First-principles data

Crystal & System & Functional & Remark & Result \\
\hline
silicon vacancy close to the Si(001)/Si2N2O interface & depth 3.5 Å in Si (interface 1), site coordinated by 4 Si & HISS & one site in one model; one charge is only metastable; the same calculation in HSE06 missed its lab check & E_t − E_v (-2/-3), Si 1.99 eV \\
O vacancy with added H and NH2 near the interface of SiO2 on Si(001) (model 2) & depth in Si = 0.8 Å, relative to interface 1 & r2SCAN & one site in one model; one charge is only metastable; a lower structure may be missing; the same calculation in HSE06 missed its lab check & E_t − E_v (+2/0), Si -0.04 eV; E_t − E_v (+1/0), Si -0.13 eV \\
H-decorated V_O near the interface of HfO2/SiO2/Si(001), model 2 & d = 0.8 Å from interface 1 (upper Si(001)/a-SiO2 interface) into amorphous SiO2 & TASK & one site in one model; a metastable level in HSE06; the passivant doesn't stay bonded at the defect; includes a wider rearrangement of the stack; its depth differs with its charge; the same calculation in HSE06 missed its lab check & E_t − E_v (0/-1), Si 0.24 eV \\
an N vacancy with added H near the interface of Si3N4 on Si(001) & 3.7 Å into the amorphous Si3N4 from interface 1 & HISS & one site in one model; one charge is only metastable; the passivant doesn't stay bonded at the defect; its depth differs with its charge; the same calculation in HSE06 missed its lab check & E_t − E_v (+1/0), Si -0.34 eV \\